{"compound": "Cs₂TiF₆", "space_group": "P-3m1", "system": "+1.5% biaxial strain in the (0001) plane", "method": "PET-OMat-S+D3(BJ) (machine-learned potential)", "E_strain [meV atom⁻¹]": 1.293, "average of the two in-plane principal stresses (tension taken as positive) [GPa]": 0.715}
{"compound": "CdHgSSe", "space_group": "P3m1", "system": "+1.5% uniaxial strain along [11-20]", "method": "LDA", "E_strain [meV atom⁻¹]": 0.680, "tension-positive uniaxial stress [GPa]": 0.591}
{"compound": "Co₃NiSi₈", "space_group": "Cmmm", "system": "-3% biaxial strain in the (001) plane", "method": "GGA-PBEsol", "remark": "doubtful", "E_strain [meV atom⁻¹]": 24.95}
{"compound": "ordered W₀.₅Mo₀.₅Si₂", "space_group": "P2", "system": "+4.5% uniaxial strain along [100]", "method": "GGA-PBEsol", "E_strain [meV atom⁻¹]": 29.26, "tension-positive uniaxial stress [GPa]": 14.98}
{"compound": "HfZrTi₂O₈", "space_group": "Pm", "system": "+3% shear strain between [001] and [010]", "method": "GGA-PBEsol", "E_strain [meV atom⁻¹]": 1.970, "shear stress τ [GPa]": 1.112}
{"compound": "PtAgCuAl", "space_group": "Pmmm", "system": "+3.6% uniaxial strain along [001], other dimensions held", "method": "EAM (force field)", "remark": "doubtful: it relaxed to a cell whose proportions differ from the given one's by over 8%", "E_strain [meV atom⁻¹]": 10.70, "tension-positive uniaxial stress [GPa]": 6.120}
{"compound": "ordered Hf₀.₅Ti₀.₅Cl₄", "space_group": "P2", "system": "+3% uniaxial strain along [001]", "method": "optB88-vdW", "E_strain [meV atom⁻¹]": 1.213, "tension-positive uniaxial stress [GPa]": 0.467}
{"compound": "ordered Sn₀.₅Ge₁.₅Pb", "space_group": "I-4m2", "system": "-0.75% biaxial strain in the (001) plane", "method": "PET-MAD-S 1.6 (machine-learned potential)", "E_strain [meV atom⁻¹]": 0.646, "average of the two in-plane principal stresses (tension taken as positive) [GPa]": -0.449}
{"compound": "Zn₂NBr", "system": "2D form, -2% biaxial strain in its plane", "method": "LDA", "E_strain [meV atom⁻¹]": 10.15, "average in-plane stress σ_2D (+ tensile, − compressive) [N/m]": -3.333}
{"compound": "4H-SiC", "system": "+4.5% biaxial strain in the (0001) plane, other dimensions held", "method": "Vashishta (force field)", "E_strain [meV atom⁻¹]": 59.09, "average of the two in-plane principal stresses (tension taken as positive) [GPa]": 18.31}
{"compound": "ordered Ge₀.₂₅Si₀.₇₅", "space_group": "C2", "system": "-3% biaxial strain in the (001) plane", "method": "Tersoff (force field)", "E_strain [meV atom⁻¹]": 19.74, "average of the two in-plane principal stresses (tension taken as positive) [GPa]": -4.962}
{"compound": "Mg2GeSiN4", "space_group": "Pc", "system": "+1.6% uniaxial strain along [100], other dimensions held", "method": "PET-MAD-S 1.6+D3(BJ) (machine-learned potential)", "E_strain [meV atom⁻¹]": 2.689, "tension-positive uniaxial stress [GPa]": 4.897}
{"compound": "B2 RbCl", "system": "-0.5% biaxial strain in the (110) plane", "method": "GGA-PBE", "E_strain [meV atom⁻¹]": 0.161, "average of the two in-plane principal stresses (tension taken as positive) [GPa]": -0.162}
{"compound": "CaSn₃Se₂S₂", "space_group": "P4/mmm", "system": "+2% biaxial strain in the (001) plane", "method": "PET-OMAD-S (machine-learned potential)", "E_strain [meV atom⁻¹]": 7.978, "average of the two in-plane principal stresses (tension taken as positive) [GPa]": 2.478}
{"compound": "PtBrCl", "space_group": "Cc", "system": "+0.5% biaxial strain in the (010) plane", "method": "rev-vdW-DF2", "E_strain [meV atom⁻¹]": 0.142, "average of the two in-plane principal stresses (tension taken as positive) [GPa]": 0.283}
{"compound": "Hg₃ZnCdSeTe₄", "space_group": "Cm", "system": "+2.4% biaxial strain in the (010) plane", "method": "Stillinger-Weber (force field)", "E_strain [meV atom⁻¹]": 8.299, "average of the two in-plane principal stresses (tension taken as positive) [GPa]": 1.722}
{"compound": "Pb₂HfZrO₆", "space_group": "P4mm", "system": "+0.8% biaxial strain in the (110) plane", "method": "SevenNet-l3i5+D3(BJ) (machine-learned potential)", "E_strain [meV atom⁻¹]": 1.473, "average of the two in-plane principal stresses (tension taken as positive) [GPa]": 1.972}
{"compound": "Ga₅AlN₆", "space_group": "Cm", "system": "+2.4% biaxial strain in the (001) plane", "method": "GFN1-xTB (tight binding)", "E_strain [meV atom⁻¹]": 9.391, "average of the two in-plane principal stresses (tension taken as positive) [GPa]": 4.667}
{"compound": "VCoSi", "space_group": "Amm2", "system": "+3% biaxial strain in the (001) plane, other dimensions held", "method": "PET-MAD-S 1.6 (machine-learned potential)", "E_strain [meV atom⁻¹]": 30.51, "average of the two in-plane principal stresses (tension taken as positive) [GPa]": 13.16}
{"compound": "ordered TaAs₀.₅P₀.₅", "space_group": "Imm2", "system": "+1% biaxial strain in the (001) plane", "method": "PET-OMat-S (machine-learned potential)", "E_strain [meV atom⁻¹]": 3.681, "average of the two in-plane principal stresses (tension taken as positive) [GPa]": 3.450}
{"compound": "BaAl₂B₂O₇", "space_group": "R32", "system": "+1.5% biaxial strain in the (0001) plane", "method": "GGA-PBEsol", "E_strain [meV atom⁻¹]": 3.280, "average of the two in-plane principal stresses (tension taken as positive) [GPa]": 2.578}
{"compound": "ZnCr₂O₄", "space_group": "Fd-3m", "system": "+1.2% biaxial strain in the (001) plane", "method": "r2SCANh", "remark": "not the ground state; doubtful: it includes the strain energy of another functional's geometry", "E_strain [meV atom⁻¹]": 1.753}
{"compound": "Al₂NP", "space_group": "R3m", "system": "+1.12% shear strain between [0001] and [1-100]", "method": "MACE-MPA-0+D3(BJ) (machine-learned potential)", "E_strain [meV atom⁻¹]": 0.298, "shear stress τ [GPa]": 0.581}
{"compound": "LaHO₂", "space_group": "P2₁/m", "system": "-3% biaxial strain in the (001) plane", "method": "PET-MAD-S 1.6 (machine-learned potential)", "E_strain [meV atom⁻¹]": 10.30, "average of the two in-plane principal stresses (tension taken as positive) [GPa]": -4.252}